| Crystal | Symmetry | Case | lab value | Theory | Remark | Result |
|---|---|---|---|---|---|---|
| Sr₂ZnMoO₆ | P2₁/c, monoclinic | - | - | r2SCAN+rVV10 | - | formation energy from the elements -2.66 eV atom⁻¹ |
| petzite (Ag₃AuTe₂) | - | (310) surface plane | - | r2SCAN+rVV10 | perhaps lowered by a distortion | surface energy γ 0.55 J m⁻² |
| Sr2Rh2Sb | C2/c | (20-1) surface | - | r2SCAN+rVV10 | - | work function φ 3.12 eV |
| MgGeP₂ (magnesium germanium phosphide) | I4̄2d, tetragonal | - | - | DFT (r2SCAN) | - | static dielectric constant for point-charge screening 10.6 |
| orthorhombic lead zirconate | - | (001) surface plane | - | DFT (r2SCAN) | - | surface energy γ 0.83 J m⁻² |
| CaZrSb | P4/nmm | - | - | derived from r2SCAN, and from the RPA on the lowest face (on RPBE's orbitals, with r2SCAN's relaxation) | - | shear modulus × atomic spacing / surface energy (RPA) 19.8 |
| C11b tungsten disilicide | - | - | shear modulus = 204 GPa, Young's modulus = 468 GPa | DFT (r2SCAN) | - | G 208 GPa; elastic modulus (E) 482 GPa |
| TmCu₄Be | R3m, rhombohedral | - | - | DFT (r2SCAN) | 4f moments left out | net magnetization 0.00 Bohr magnetons per atom |
| ThGaGe | I4₁md, tetragonal | no spin | - | DFT (r2SCAN) | - | V/N 22.4 Å3/atom |
| Ag2Ga2SeS3 | C2 | Zn on Ga's site | - | r2SCAN, against HSE06's band edges | - | ionisation energy of the defect's deepest level with respect to the closer band edge 0.11 eV; acceptor CTL w.r.t. VBM 0.11 eV |
| Sc2GaTe | Cmcm | - | - | DFT (r2SCAN) | - | V/N 22.6 Å3/atom |
| ordered Mg₀.₇₅Cd₀.₂₅S | P4̄m2, tetragonal | - | - | r2SCAN+rVV10 | - | G 19 GPa; elastic modulus (E) 52 GPa |
| monoclinic praseodymium niobate | - | - | - | hybrid DFT (HSE06) | 4f levels left out | calculated band gap 5.40 eV |
| RbMnGaF₆ | Pnma, orthorhombic | - | - | hybrid DFT (HSE06) | - | calculated direct band gap 4.74 eV; calculated band gap with SOC 4.69 eV |
| ordered Hg₀.₇₅Zn₀.₂₅Te | P4̄3m, cubic | - | - | HSE06+D3 | - | V/N 31.9 Å3/atom |
| scheelite-type barium tungstate | I4₁/a, tetragonal | - | - | hybrid DFT (HSE06) | - | calculated direct band gap 6.35 eV; calculated band gap with SOC 6.25 eV |
| MgSeO₄ (magnesium selenate) | Cmcm, orthorhombic | - | - | G0W0 from r2SCAN | - | calculated G0W0 band gap 6.81 eV |
| Li₂PdBr₄ (lithium tetrabromopalladate(II)) | C2/m, monoclinic | - | - | r2SCAN+rVV10 | - | theoretical density 4.51 g/cm³; energy above the convex hull of competing phases 30 meV atom⁻¹; energy of cohesion 3.08 eV atom⁻¹ |
| TaGa3 | I4/mmm | (101) surface | - | DFT-LDA | - | surface energy γ 1.52 J m⁻² |
| Eu3HgO | Pm-3m | - | - | DFT (r2SCAN) | - | G 27 GPa; elastic modulus (E) 70 GPa |
| BeGeAs₂ | I4̄2d, tetragonal | - | - | r2SCAN+rVV10 | - | theoretical density 4.90 g/cm³; energy above the convex hull of competing phases -65 meV atom⁻¹; energy of cohesion 3.76 eV atom⁻¹ |
| Ca₂LaZn | C2/m, monoclinic | - | - | r2SCAN+rVV10 | - | formation energy from the elements -0.09 eV atom⁻¹ |
| Y₂SiTe | R3̄m, rhombohedral | (101̄4) surface plane | - | r2SCAN+rVV10 | - | work function φ 3.99 eV |
| Ti₄C₃ | Cmmm, orthorhombic | - | - | DFT (r2SCAN) | - | incompressibility 210 GPa |
| Ag₂HgSnTeSe₃ | P1, triclinic | - | - | the study of doping limits (r2SCAN+rVV10, against HSE06's band edges) | - | n-type Fermi-level limit below E_C 0.06 eV |
| In24V7SbO56 | Fmm2 | - | - | DFT (r2SCAN) | - | formation energy from the elements -1.98 eV atom⁻¹ |
| CsIn₂Br₃ | Pmc2₁, orthorhombic | - | - | hybrid DFT (HSE06) | - | calculated direct band gap 2.28 eV |
| TiMoTc | Cmcm, orthorhombic | (011) surface plane | - | r2SCAN+rVV10 | - | surface energy γ 3.48 J m⁻² |
| CuInSiSe4 | I-4 | (100) surface | - | r2SCAN+rVV10 | - | ionisation energy 5.70 eV |
| MnHfBr₆ | P3̄1c, trigonal | - | - | r2SCAN+rVV10 | - | incompressibility 16 GPa |
| ordered Hf₀.₂Zr₀.₈N | I4/m, tetragonal | B at an interstitial site | - | DFT (r2SCAN) | - | net cell magnetic moment change ΔM for one added B atom 0.00 Bohr magnetons |
| Cd2SiCAs4 | I-4 | - | - | r2SCAN+rVV10 | - | formation energy from the elements 0.19 eV atom⁻¹ |